First-principles data

[r²SCAN] Sc2Au3LuO6 in P6_3/mcm: cell volume per atom = 14.4 Å³ per atom